Computed values

PBEsol gives the (11-20) surface plane of CTa in No. 194 (7.4 Å thick film) (remark: doubtful: it includes the strain energy of another functional's geometry) a surface energy of 2.64 J/m². When CTa (phase not stated) is measured, the mean surface energy is 1.29 J/m² (1373 K). PBEsol predicts that GaAl3Sb4 in Pm has a shear modulus (Hill average) of 28.70 GPa, a Young's modulus (Hill average) of 73.03 GPa, a Poisson's ratio (Hill average) of 0.272, a Vickers hardness (empirical estimate) of 4.333 GPa, a longitudinal speed of sound in a polycrystal of 4.493 km/s and a transverse speed of sound in a polycrystal of 2.513 km/s. HSE06 gives the (001) surface plane of rock salt GaN in No. 225 (12.8 Å thick film) an ionization potential of 5.32 eV. When GaN (P63mc) is measured, the ionisation energy is 7.5 eV (p-type; sum of electron affinity and band gap). PBEsol predicts that Ge2PtTi in No. 31 has a volume of 16.2 Å³ per atom. PBE+D4 predicts that Sb2SeTe2 in No. 160 (remark: doubtful: it includes the strain energy of another functional's geometry) has a formation energy of -0.15 eV per atom. mBJ gives CdO7Si2Sn in No. 5 a mean electron effective mass of 0.46 electron masses. SevenNet-l3i5 (machine-learned potential) predicts that HgO3Zn2 in No. 8 has a bulk modulus of 98 GPa. PBE+D3(BJ) gives In(Sn) in alpha-OSn (25% In-doped) a density of states within about 0.4 eV of the Fermi level of 0.171 states/eV per atom.